* As on Si's site near the interface of Si4O5N2 on Si(001), 1.6 Å into the amorphous Si4O5N2 from interface 2, at a site bonded to 1 N + 3 O: HSE06 (remark: one site in one model; this method missed its lab check) isotropic hyperfine coupling constant A_iso of the 29Si nucleus with the most spin density, charge state 0 -420.8 MHz
* interstitial Si near the interface of SiO2 on Si(001) (model 3), 5.4 Å into the Si from interface 1, bonded to 4 Si at charge +2, bonded to 4 Si at charge -1: HSE06 (remark: one site in one model; the defect moves or rebonds away from this site; this method missed its lab check) isotropic hyperfine coupling constant A_iso of the 29Si nucleus with the most spin density, charge state -1 -43.2 MHz